First-principles data

r2SCAN predicts that Y3ScGe8 (C222) has a ρ of 5.824 g/cm3, an average nearest-neighbor distance of 2.688 Å, a cell parameter a of 5.533 Å, a b lattice parameter of 16.61 Å, a lattice constant c of 5.537 Å and an average distance d_avg from Y to the 12 nearest atoms of 3.196 Å.
optB88-vdW+U gives S replacing O (S_O) (site 2 of 3) in Mn4SnO8 (C2/m) (1 out of 16) (remark: not the ground state) a total spin moment per cell of 32 μB and a largest single-site spin moment (m_max) of 3.916 μB.
r2SCAN+SOC gives the (110) surface of HfCu2In (Fm-3m) (4.5 Å thick) an electronic DOS in a window of about ±0.2 eV centered on the Fermi energy of 0.695 states/eV per atom.
r2SCAN predicts that Rh substituting for Si (next to 6 Co and 3 Ti) in TiCoSi (P31m) (1 in 9) has a substitution energy E_sub of 1.96 eV.